Relaxed structures from a DFT study of a 5-layer stack of MoSe2 in AbA BcB CaC BcB CaC stacking; sites lettered from the bottom, anions in capitals

They can include metastable forms, forms that only their symmetry keeps from distorting, and reference structures, such as a clean host or a free molecule. Many lattices were held, and may come from another functional.

A free-standing sheet (5 Mo and 10 Se atoms), relaxed in r2SCAN+rVV10:
15
Lattice="2.8598 -1.6511 0 2.8598 1.6511 0 0 0 44" pbc="T T F"
Se 0 0 7.2
Mo 1.907 0 8.86
Se 0 0 10.522
Se 1.907 0 13.773
Mo 3.813 0 15.433
Se 1.907 0 17.095
Se 3.813 0 20.338
Mo 0 0 21.999
Se 3.813 0 23.661
Se 1.907 0 26.905
Mo 3.813 0 28.567
Se 1.907 0 30.228
Se 3.813 0 33.479
Mo 0 0 35.14
Se 3.813 0 36.801

A free-standing sheet (5 Mo and 10 Se atoms), relaxed in rev-vdW-DF2:
15
Lattice="2.8525 -1.6469 0 2.8525 1.6469 0 0 0 44" pbc="T T F"
Se 0 0 7.292
Mo 1.902 0 8.97
Se 0 0 10.651
Se 1.902 0 13.805
Mo 3.803 0 15.484
Se 1.902 0 17.165
Se 3.803 0 20.319
Mo 0 0 21.999
Se 3.803 0 23.679
Se 1.902 0 26.835
Mo 3.803 0 28.515
Se 1.902 0 30.195
Se 3.803 0 33.351
Mo 0 0 35.031
Se 3.803 0 36.709

A free-standing sheet (5 Mo and 10 Se atoms), relaxed in optB86b-vdW:
15
Lattice="2.8502 -1.6456 0 2.8502 1.6456 0 0 0 44" pbc="T T F"
Se 0 0 7.264
Mo 1.9 0 8.942
Se 0 0 10.623
Se 1.9 0 13.79
Mo 3.8 0 15.47
Se 1.9 0 17.151
Se 3.8 0 20.319
Mo 0 0 21.999
Se 3.8 0 23.679
Se 1.9 0 26.848
Mo 3.8 0 28.529
Se 1.9 0 30.21
Se 3.8 0 33.379
Mo 0 0 35.059
Se 3.8 0 36.738

A free-standing sheet (5 Mo and 10 Se atoms), relaxed in LDA:
15
Lattice="2.8095 -1.6221 0 2.8095 1.6221 0 0 0 44" pbc="T T F"
Se 0 0 7.595
Mo 1.873 0 9.256
Se 0 0 10.921
Se 1.873 0 13.96
Mo 3.746 0 15.622
Se 1.873 0 17.288
Se 3.746 0 20.335
Mo 0 0 21.999
Se 3.746 0 23.663
Se 1.873 0 26.711
Mo 3.746 0 28.376
Se 1.873 0 30.04
Se 3.746 0 33.082
Mo 0 0 34.745
Se 3.746 0 36.408
